Calculated properties

Calculations on gaseous Ga(SiH3)2⁺ (singlet, cation of: bis(silyl)gallium) with ωB97X-D3(BJ) yield a zero-point energy of 1.355 eV. With HSE06, we obtain for polar orthorhombic (Pca21) HfO₂ with La on 6.25% of the cation sites and F on 3.12% of the anion sites (stress-free, one quasi-random Hf30La2O62F2 cell, single domain, axis 1 the long one and 3 along the polarization as counted from fluorite) (remark: not checked against measurements) a piezoelectric constant d33 of -1.9 pm/V, a piezoelectric constant d31 of -5.4 pm/V, a piezoelectric constant d32 of -0.9 pm/V, a piezoelectric constant d15 of -4.8 pm/V, a piezoelectric constant d24 of 6.2 pm/V and a piezoelectric constant d33,f of a clamped film (along c) of -3.49 pm/V. With LAK ΔSCF on r2SCAN geometries, we obtain for an O atom (bonded to 2 Hf at 2.00 to 2.06 Å and 1 W at 2.01 Å; 1.9 Å into the monoclinic HfO2(010) from the electrode's outer plane) in a stack of monoclinic HfO2(010) between W(110) electrodes with 5.6 more O per nm² (remark: atoms' shifts narrowly missed their lab check; one small model of the interface; the shift's zero is unsure by a few tenths of an eV) a core-level O 1s binding-energy shift (relative to the mean line 3 to 5.5 Å from the metal in the monoclinic HfO2(010)) of -0.73 eV. With r2SCAN, we obtain for interstitial H next to interstitial H in ZrSiO4 (I41/amd) (charge 0, atom: Zr with 8 O at 2.14 to 2.28 Å and 2 H at 2.22 Å, 2.2 Å from the defect) a Bader charge of Zr (ground state) of 2.74 e and a change in the Bader charge of Zr (from the perfect crystal) of -0.01 e. With r2SCAN+rVV10, we obtain for the removal of one surface atom as H2O(g) on (1̄11) surface of monoclinic HfO₂, bare at first, then loaded with 10.7 HF per nm² (1.31 nm² cell) (remark: not checked against measurements; a rebuilt layer, which a real surface needn't reach; an upper bound) a removal energy (at the easiest site found, with any ligands taken from the surface) of 1.16 eV. With r2SCAN+rVV10, we obtain for the polar Pca2₁ phase of Hf₀.₅Zr₀.₅O₂ with 3.12 cat.% Ca and compensating vacancies on 1.56% of O sites ((111) film at +2% biaxial strain, one quasi-random Zr16Hf15CaO63 cell, single domain, axis 1 the long one and 3 along the polarization as counted from fluorite) (remark: not checked against measurements) an elastic constant C11 of 300 GPa, an elastic constant C22 of 373 GPa, an elastic constant C33 of 376 GPa, an elastic constant C23 of 117 GPa, an elastic constant C13 of 87 GPa and an elastic constant C12 of 115 GPa. Calculations on substitutional Al on the Hf sublattice paired with a single Hf vacancy in HfAl (Cmcm) with PBEsol + transition-state theory with r2SCAN vibrations (remark: the same calculation in r2SCAN missed its lab check on diffusion in compounds; its lowest form is Al vacancy plus 2 × Al on Hf's site; a lower path may exist) yield a log10 of the defect's own diffusion coefficient in cm²/s at 300 °C (along b) of -20.0. Calculations on monoclinic (P21/c) ZrO₂ with Y on 3.12% and Ga on 3.12% of cation sites and compensating vacancies on 1.56% of O sites (stress-free, one quasi-random Zr30YGaO63 cell) with r2SCAN+rVV10 (remark: not checked against measurements) yield a shortest edge of the pseudocubic cell of 5.140 Å, a middle edge of the pseudocubic cell of 5.220 Å and a longest edge of the pseudocubic cell of 5.305 Å. With PBEsol on r2SCAN+rVV10 geometries, we obtain for RP-phase Sr₂TiO₄ with 2 Ba_Sr per 4 f.u. (lowest arrangement found, stress-free, space group Pmma, the ideal Ruddlesden-Popper cell's axes a ≤ b) (remark: this method missed its lab check) an optical permittivity along a of 5.20, an optical permittivity along b of 5.20 and an optical permittivity along c of 4.88. Calculations on the reaction Al(dmap)(CH3)2* → Al(dmap)(CH3)* + CH3* on Cu(111) (dmap: 1-dimethylamino-2-propoxide) with r2SCAN+rVV10//rev-vdW-DF2 (remark: this method puts whole depositions too far uphill) yield a reaction energy (each species adsorbed separately) of -0.13 eV. Calculations on wurtzite-structure GaN containing 4.17 at.% lithium and 8.33 at.% silicon relative to total cations (stress-free, one quasi-random Ga42Si4Li2N48 cell) with LDA (remark: not checked against measurements) yield a longitudinal sound speed along c at open circuit of 8.27 km/s. With r2SCAN+rVV10, we obtain for ZrO₂, polar orthorhombic phase (Pca21) ((111) film at 0% biaxial strain, single domain, axis 1 the long one and 3 along the polarization as counted from fluorite) (remark: not checked against measurements) a piezoelectric constant e33 of -1.67 C/m², a piezoelectric constant e31 of -1.67 C/m², a piezoelectric constant e32 of -1.91 C/m², a piezoelectric constant e15 of -0.26 C/m² and a piezoelectric constant e24 of 0.73 C/m².